Calculated properties

Calculations on a surface O atom (bonded to Si, and to Zr of the adsorbate; accepting an H bond from N; level with the adsorbate-free surface's top heavy atom) beside intact adsorbed ZrCl4 on (0001) surface of β-Si₃N₄ with OH and NH coverages of 6.0 and 6.0 nm⁻² (surface coverage 0.67 nm⁻²) with r2SCAN+rVV10 (remark: the surface is metastable, as it has a lower form; a bond of the surface opens) yield a bond distance R(O–Si) of 1.63 Å, a bond length between surface O and adsorbate Zr of 1.98 Å and a d(H···A) of the H-bond accepted from N of 1.87 Å.

With r2SCAN+rVV10, we obtain for a surface O atom (bonded to Si, and to Y of the adsorbate; 0.2 Å below the adsorbate-free surface's top heavy atom) beside the adsorbed product of the step O-Y(MeCp)2* + O3 → O-Y(MeCp)(MeCpO3)* (earlier: Y(MeCp)3 binds at O-H and loses MeCp as MeCpH) on α-cristobalite SiO2(101) with 4.9 single silanols per nm² (coverage 0.61 per nm²) (remark: the product may have lower forms) a bond distance R(O–Si) of 1.59 Å and a bond length between surface O and adsorbate Y of 2.15 Å.

With RPBE at r2SCAN's lattice, we obtain for Ga on Si's site next to interstitial O in zinc-blende SiGe [F-43m] (an ordered alloy, charge -1, Cs symmetry) an O–Si bond length at the defect (64-site supercell, single k-point) of 1.628 Å.